Hf2Ti2CN [I-4m2] (1 + 1 superlattice) was studied in PBEsol, where its density equals 9.321 g/cm³, its mean distance to the nearest neighbour equals 2.146 Å, its lattice constant a equals 4.328 Å, its lattice constant c equals 9.104 Å, its mean distance from Ti to its 3 nearest neighbours equals 2.155 Å and its mean distance from Hf to its 3 nearest neighbours equals 2.169 Å. A sheet of SiSSe (two layers, parallel, Se over S) was studied in PBE+D3(BJ) (remark: doubtful), where its electron affinity equals 5.6 eV. BaSrZr2O6 [Fm-3m] was studied in PBEsol, where its density equals 5.793 g/cm³, its mean distance to the nearest neighbour equals 2.254 Å, its lattice constant a equals 8.326 Å and its mean distance from Zr to its 6 nearest neighbours equals 2.082 Å. ScTaO4 [Cmmm] was studied in PBE0, where its calculated band gap equals 4.9 eV. Within PET-MAD-S 1.6 (machine-learned potential), TaMo2 [Fmmm] is found to have a volume of 16 Å³/atom. ordered Mo0.5W0.5O3 [Pmm2] (3 + 3 superlattice) was studied in SevenNet-0 (machine-learned potential), where its volume equals 15 Å³/atom. Within r2SCAN, AgAuCuIn [Pmm2] (2 + 2 superlattice) is found to have a mean distance from Au to its 12 nearest neighbours of 2.902 Å. A free-standing 2D crystal of lead diiodide (PbI2) (two layers, turned 180°, I over a deeper I) was studied in PBE+D3(BJ), where its lattice constant a equals 4.547 Å, its mean distance to the nearest neighbour equals 3.241 Å, its height between the outermost atoms equals 10.85 Å and its spacing of the two layers' centres equals 7.042 Å.